Computed values

Calculations on ZnEt2 adsorbed on bare bixbyite Y2O3(111) (undissociated, 0.52 molecules/nm²) with r2SCAN+rVV10 yield a shortest bond from adsorbate C to surface Y of 2.89 Å, a shortest bond from adsorbate Zn to surface O of 2.02 Å, a largest change in Zn-C bond length on adsorption of 0.082 Å and a largest change in C-H bond length on adsorption of 0.011 Å.